DFT results

isotropic Eliashberg theory in PBEsol gives CaNiN (calcium nickel nitride) (P4_2/mmc) an isotropic Migdal–Eliashberg critical temperature of 0.0 K. isotropic Eliashberg theory in PBEsol gives Zr5NbC5 (C2/m) an isotropic Migdal–Eliashberg critical temperature of 0.2 K. isotropic Eliashberg theory in PBEsol predicts that TiCrAs (P-62m) has an isotropic Migdal–Eliashberg critical temperature of 0.0 K. isotropic Eliashberg theory in PBEsol gives LaYFe2Rh2GeSi3 (P4mm) an isotropic Migdal–Eliashberg critical temperature of 0.0 K. isotropic Eliashberg theory in PBEsol predicts that TiV2C3 (C2/m) has an isotropic Migdal–Eliashberg critical temperature of 6.1 K. isotropic Eliashberg theory in PBEsol gives CoPd2Te2 (C2) an isotropic Migdal–Eliashberg critical temperature of 0.2 K.